Compound, System, Method, Remark, Result
amorphous N₅₇.₁₄Si₄₂.₈₆, "H at the N position, average over sites, Fermi level at the valence band maximum, referenced to the H₂ and N₂ molecules", hybrid DFT (HSE06), this method failed its lab check in oxides; a learned potential made the glass; a lower structure may be missing, defect formation energy (q = +2) 0.59 eV; defect formation energy (q = +1) 2.55 eV; defect formation energy (q = 0) 3.45 eV
amorphous O₆₆.₆₇Zr₃₃.₃₃, "Re at the Zr position, site-mean value, εF = 0 at VBM, reference phases: rhenium (hcp), zirconium (ω)", DFT (r2SCAN), the same calculation in HSE06 failed its lab check; a learned potential made the glass, defect formation energy (q = +3) 2.31 eV; defect formation energy (q = +2) 3.51 eV; defect formation energy (q = +1) 5.46 eV; defect formation energy (q = 0) 7.87 eV; defect formation energy (q = -1) 11.17 eV
amorphous TiO2, "F on O's site, mean over sites, Fermi level at the valence band's top, against F2 molecules and O2 molecules", DFT (r2SCAN), the same calculation in HSE06 failed its lab check; a learned potential made the glass, defect formation energy (q = +1) -3.23 eV; defect formation energy (q = 0) -0.36 eV; defect formation energy (q = -1) 2.53 eV
amorphous O₆₆.₆₇Hf₁₆.₆₇Si₁₆.₆₇, "S at the O position, site-averaged, EF at the VBM, relative to orthorhombic S₈ and O₂ molecules", DFT (r2SCAN), the same calculation in HSE06 failed its lab check; a learned potential made the glass, defect formation energy (q = +2) 1.71 eV; defect formation energy (q = +1) 3.18 eV; defect formation energy (q = 0) 3.76 eV; defect formation energy (q = -1) 8.43 eV
amorphous O₆₃.₆₄Zr₁₈.₁₈Al₁₈.₁₈, "Ti at the Zr position, site-averaged, EF = E_VBM, chemical potentials referenced to ω-Ti and ω-Zr", DFT (r2SCAN), the same calculation in HSE06 failed its lab check; a learned potential made the glass, defect formation energy (q = +1) 1.30 eV; defect formation energy (q = 0) 1.39 eV; defect formation energy (q = -1) 4.50 eV; defect formation energy (q = -2) 8.58 eV
amorphous O₆₂.₅Al₂₅Hf₁₂.₅, "B at the Al position, EF pinned at the VBM, reservoirs: α-rhombohedral boron and fcc aluminum, site-averaged", DFT (r2SCAN), the same calculation in HSE06 failed its lab check; a learned potential made the glass, defect formation energy (q = +1) 1.82 eV; defect formation energy (q = 0) 1.93 eV; defect formation energy (q = -1) 6.28 eV
amorphous O₆₀La₂₀Al₂₀, "Zr at the La position, EF pinned at the VBM, reservoirs: ω-Zr and dhcp La, site-averaged", DFT (r2SCAN), the same calculation in HSE06 failed its lab check; a learned potential made the glass, defect formation energy (q = +1) -1.69 eV; defect formation energy (q = 0) 1.98 eV; defect formation energy (q = -1) 5.97 eV
amorphous Si2N2O, "interstitial N, mean over sites, Fermi level at the valence band's top, against N2 molecules", hybrid DFT (HSE06), this method failed its lab check in oxides; a learned potential made the glass, defect formation energy (q = +1) 1.25 eV; defect formation energy (q = 0) 2.42 eV; defect formation energy (q = -1) 3.92 eV; defect formation energy (q = -2) 7.28 eV